First-principles data

Within PET-OMat-S (machine-learned potential), orthorhombic intermetallic Mg₅ZrPd₃Zn₃ [Imm2] (remark: without LO-TO splitting) is found to have a highest phonon wavenumber at q = 0 (without LO–TO splitting) of 266 cm⁻¹.
Within HSEsol, tetragonal intermetallic TaVNbRu [P4mm] (on the lattice of TaVMoRu) (remark: without LO-TO splitting) is found to have a highest phonon wavenumber at q = 0 (without LO–TO splitting) of 321 cm⁻¹.